1. Co2IrPdSi4 [Pm, No. 6], 2/2 SL: DFT (PBE) average nearest-neighbor distance around Ir (CN = 12) 2.727 angstrom, average nearest-neighbor distance around Pd (CN = 12) 2.739 angstrom
2. Co2Ir2NiCu3 [P1], 2 + 2 superlattice: DFT (PBE) average nearest-neighbor distance around Ir (CN = 12) 2.625 angstrom